Relaxed structures from a DFT study of C on N's site next to a vacancy of N in Si2N2O (Cmc21)

They can include metastable forms, forms that only their symmetry keeps from distorting, and reference structures, such as a clean host or a free molecule. Many lattices were held, and may come from another functional. Learned potentials proposed many of the starting structures, and made any amorphous part.

A supercell with the defect (1 C, 62 N, 32 O and 64 Si atoms, charge +2), relaxed in r2SCAN:
159
Lattice="4.4423 8.2515 -9.7118 -4.4423 -8.2515 -9.7118 -13.327 -2.7505 0" pbc="T T T"
N -1.913 -0.662 -18.663
Si -11.78 -3.595 -16.953
Si -7.277 -0.825 -17.036
Si -1.58 -0.824 -16.977
O -8.891 -1.226 -16.905
O -13.349 -3.91 -16.676
Si -10.405 -0.919 -16.633
N -6.392 -2.062 -16.254
N -6.991 0.683 -16.267
N -2.525 -2.062 -16.247
N -1.951 0.677 -16.21
N -11.447 -2.087 -16.123
Si -10.452 -4.687 -14.555
Si -7.318 -4.673 -14.576
Si -6.033 -1.917 -14.573
Si -2.899 -1.931 -14.583
Si -7.315 0.833 -14.577
Si -1.613 0.799 -14.528
Si -10.465 0.858 -14.511
Si -11.817 -1.94 -14.445
O -8.886 -4.34 -14.314
O -4.461 -1.591 -14.308
O -8.891 1.164 -14.317
O -0.05 1.123 -14.208
N -10.815 -6.197 -13.812
N -11.377 -3.451 -13.775
N -2.536 -3.455 -13.848
N -6.401 -3.426 -13.822
N -10.841 -0.673 -13.801
N -6.969 -0.68 -13.83
N -1.961 -0.735 -13.763
N -2.532 2.045 -13.802
N -6.366 2.057 -13.839
Si -10.43 -6.344 -12.152
Si -2.94 -3.653 -12.221
Si -7.333 -0.804 -12.15
Si -6.001 1.916 -12.158
Si -7.31 -6.326 -12.144
Si -11.703 -3.597 -12.104
Si -6.078 -3.56 -12.146
Si -1.502 -0.874 -12.112
Si -10.459 -0.815 -12.116
Si -2.875 1.886 -12.127
Si -1.564 4.653 -12.145
Si 1.566 4.687 -12.117
O -8.87 -6.682 -11.891
O -4.485 -3.825 -11.88
O -8.896 -1.145 -11.9
O -4.442 1.56 -11.875
O 0.005 4.348 -11.874
O -13.274 -3.945 -11.849
N -15.299 -7.595 -11.429
N -11.367 -7.584 -11.416
N -10.784 -4.839 -11.373
N -6.952 -4.82 -11.375
N -11.376 -2.069 -11.381
N -6.439 -2.06 -11.395
N -1.976 0.599 -11.362
N -10.825 0.696 -11.382
N -6.957 0.7 -11.398
N -6.344 3.443 -11.431
N -2.452 3.386 -11.388
N 1.941 6.196 -11.375
N -2.232 -2.296 -11.226
Si -14.749 -6.604 -10.178
Si -16.487 -10.403 -9.933
Si -11.707 -7.401 -9.756
Si -6.085 -7.387 -9.706
Si -10.431 -4.666 -9.701
Si -7.318 -4.656 -9.7
Si -11.744 -1.921 -9.708
Si -6.066 -1.907 -9.731
Si -10.454 0.844 -9.707
Si -1.563 0.826 -9.697
Si -7.316 0.858 -9.718
Si -5.953 3.606 -9.746
Si -2.817 3.565 -9.719
Si -1.562 6.331 -9.732
Si 1.572 6.347 -9.703
O -13.302 -6.943 -9.615
Si -2.926 -1.859 -9.637
O -4.478 -1.528 -9.59
O -4.506 -6.898 -9.518
O 0.007 1.143 -9.481
O -8.887 1.183 -9.463
O -4.38 3.88 -9.5
O 0 6.702 -9.465
O -8.877 -4.293 -9.44
N -11.409 -8.92 -8.996
N -10.786 -6.193 -8.967
N -11.393 -3.442 -8.968
N -6.359 -3.426 -8.963
N -10.817 -0.677 -8.966
N -6.955 -0.663 -8.962
N -6.38 2.099 -8.973
N -1.911 4.825 -8.966
N 1.931 4.832 -8.959
N -7.003 -6.174 -8.936
N -2.493 -3.395 -8.941
N -1.95 -0.671 -8.921
N -2.47 2.064 -8.947
C -6.871 4.94 -8.936
Si -10.454 -6.337 -7.287
Si -7.331 -6.331 -7.252
Si -11.75 -3.579 -7.292
Si -6.003 -3.582 -7.284
Si -2.851 -3.585 -7.274
Si -10.443 -0.829 -7.296
Si -7.308 -0.824 -7.285
Si -6.017 1.935 -7.293
Si -2.872 1.924 -7.281
Si -1.566 4.667 -7.29
Si 1.567 4.671 -7.288
Si -1.562 -0.822 -7.248
O -4.417 -3.929 -7.064
O -8.896 -6.683 -6.986
O -13.321 -3.916 -7.033
O -8.877 -1.163 -7.029
O -4.444 1.599 -7.048
O 0 4.343 -7.016
N -10.816 -4.824 -6.555
N -11.388 -2.063 -6.552
N -15.244 -7.59 -6.524
N -6.931 -4.821 -6.522
N -6.363 -2.067 -6.541
N -2.486 -2.086 -6.514
N -10.812 0.687 -6.548
N -6.944 0.689 -6.536
N -1.946 0.683 -6.513
N -6.392 3.43 -6.503
N -2.506 3.439 -6.535
Si -10.439 -4.684 -4.887
Si -11.754 -1.923 -4.882
Si -6.018 -1.927 -4.86
Si -10.439 0.818 -4.883
Si -7.313 0.827 -4.862
Si -7.308 -4.681 -4.848
Si -2.881 -1.903 -4.843
Si -1.564 0.839 -4.846
O -8.878 -4.337 -4.616
O -4.449 -1.578 -4.606
O -8.884 1.183 -4.596
O 0.009 1.168 -4.605
N -11.401 -3.456 -4.161
N -6.367 -3.447 -4.106
N -2.52 -3.418 -4.088
N -10.8 -0.692 -4.129
N -6.972 -0.699 -4.117
N -1.932 -0.677 -4.096
N -2.493 2.078 -4.099
Si -11.756 -3.629 -2.505
Si -10.447 -0.852 -2.458
Si -7.316 -0.849 -2.441
Si -1.574 -0.826 -2.422
O -13.324 -3.916 -2.166
O -8.893 -1.162 -2.146
N -11.476 -2.055 -1.801
N -6.39 -2.086 -1.685
N -1.945 0.685 -1.67
